First-principles data

crystal	case	functional	remark	result
free-standing (100) slab of polar orthorhombic (Pca21) ZrO2 with 6 cation layers	peroxide-type oxygen adsorption on both sides, 1 O per side per 26 Å² cell, polar c-axis	LDA on r2SCAN+rVV10 geometries	not checked against measurements; the bare film is only metastable; it may have no barrier to the lower form; only metastable	adsorption energy per O atom as peroxide, relative to the bare film and O2 (negative if favorable) -0.417 eV
a free-standing (110) film of 6 cation layers cut from tetragonal (P42/nmc) HfO2	indexed on a 3.6 × 3.6 × 5.2 Å cell, with 1 × (O replaced by NH) on each face per 26 Å² cell	LDA on r2SCAN+rVV10 geometries	not checked against measurements; the film left that phase as it relaxed, and what it became depends on the search; the bare film was held to its symmetry	E(products) − E(reactants) per O replaced by NH when the bare slab reacts with NH3 and liberates H2O -0.184 eV
t-Hf0.5Zr0.5O2 (101) slab in vacuum (P42/nmc, 5 cation layers)	indexed using lattice parameters 3.6, 3.6 and 5.2 Å, alternating planes of hafnium and zirconium, uptake of 3 HCl per 45 Å² cell on each face	one-shot HSE06 on r2SCAN+rVV10 orbitals and geometries	not checked against measurements; the bare film is only metastable; it may have no barrier to the lower form; only metastable	reaction energy per HCl taken up by the bare film (negative if exothermic) -1.219 eV